Computed values

At the PBEsol level, a substitutional chlorine impurity at the selenium site (next to 1 Cd and 3 Cu) in CdCuSe2 (cadmium copper selenide) (No. 160) (25% Cl) shows a c of 20.35 Å, a doped-site bond distance d_avg, averaged over the 4 nearest neighbours of 2.632 Å and a relative change in volume per atom of 3.873 %.
At the PBE level, I substituting for Se (next to 2 Ti and 1 Zr) in a sheet of ZrTiSe2Te2 (8.33% I) shows a vertical height h between the lowest and highest atoms of 3.611 Å, a doped-site bond distance d_avg, averaged over the 3 nearest neighbours of 2.980 Å and a per-atom area change ΔA/A0 of 0.926 %.
At the PBEsol level, α-SiZr (100) (6.9 Å film) shows an electron work function of 2.78 eV.
According to PBE, GeLiSi (11-20) (No. 160) (5.8 Å film) has an average nearest-neighbour interatomic distance of 2.486 Å, a geometric slab thickness excluding atomic radii of 4.613 Å and a minimum atomic pair distance r_min of 2.373 Å.
At the PBEsol level, Sb substituting for Nb (site 2 of 2) in TaNb2WO8 (Cmm2) (12.5% Sb) shows a near-Fermi-level density of states (DOS, window half-width ≈ 0.4 eV) of 0.364 states/eV per atom.
According to PBEsol, 1T-PdTe2 has an a of 4.034 Å, a c of 5.086 Å, a calculated density of 8.376 g/cc, an average nearest-neighbour interatomic distance of 2.697 Å and a minimum atomic pair distance r_min of 2.697 Å. Experimentally, it has a = 4.04, c = 5.11 Å (hexagonal) and a density of 8.3 g/cm³ (Cd(OH)2 (C6) type, single crystal, X-ray density).
According to PBEsol, the neutral oxygen interstitial in Ge3Si (No. 156) (32-atom cell, Si-rich) has a formation energy E_f of -2.05 eV.
At the PBE level, a two-dimensional structure of SSe3Ta2 (remark: doubtful: it includes the strain energy of another functional's geometry) shows a mixing enthalpy ΔH_mix with respect to TaS2 and TaSe2 in the same 2D structure of -4.345 meV per atom.
At the PBEsol level, NiAs-type NiSe (10-10) (12.6 Å film) shows a specific surface energy of 0.65 J/m^2.
According to PBE+D3(BJ), Cl substituting for Br (next to 3 Pb) in Pb2SnBr2I4 (P3m1) (1 in 8) has an energy of substitution of -0.16 eV.
At the PW91 level, the (010) facet of Ba2LaNbO6 (barium lanthanum niobium oxide) (No. 12) (6.1 Å film) shows an E_vac − E_VBM of 4.63 eV.
At the PET-OMat-S (machine-learned potential) level, GeSi5 (010) (No. 44) (17.4 Å film, hydrogen-capped) shows a γ (relative to bulk and molecular H2) of 0.092 J/m^2.
According to LDA, Ge2N2O (110) (No. 36) (14.8 Å film) (remark: doubtful: it includes the strain energy of another functional's geometry) has a specific surface energy of 1.52 J/m^2.
According to PBE, CuPt-ordered As2GaIn (11-20) (No. 160) (6.2 Å film) has a computed electronic band gap of 0.50 eV. Experimentally, bulk Ga0.5In0.5As (alloy, F-43m) has a band gap of 0.81 eV.
According to WC, In3GaN4 (P-43m) (remark: doubtful: it includes the strain energy of another functional's geometry) has a mixing energy relative to InN and GaN in the F-43m structure of 27.19 meV per atom.
At the HSE06@PBE level, GeO4Si (110) (No. 20) (10.2 Å film) shows a computed minimum direct band gap of 5.920 eV.